First-principles data

Cu2HgSiS4 (I-42m), 300 K by r2SCAN meta-GGA => median mean free path Λ of thermal energy carriers 40 nm, v_median of heat-carrying phonons 1.7 km s⁻¹, thermal-conductivity-weighted median phonon lifetime 19 ps
CaMg2BiAs (P3m1), at 300 K by r²SCAN+rVV10 => median mean free path Λ of thermal energy carriers 47 nm, v_median of heat-carrying phonons 2.1 km s⁻¹, thermal-conductivity-weighted median phonon lifetime 23 ps
Ca6N2Te3 (R-3c), 300 K by r²SCAN+rVV10 => median mean free path Λ of thermal energy carriers 34 nm, v_median of heat-carrying phonons 2.7 km s⁻¹, thermal-conductivity-weighted median phonon lifetime 11 ps
SrCa5O6 (C2/m), 600 K by r2SCAN meta-GGA => median mean free path Λ of thermal energy carriers 21 nm, v_median of heat-carrying phonons 4.1 km s⁻¹, thermal-conductivity-weighted median phonon lifetime 4.4 ps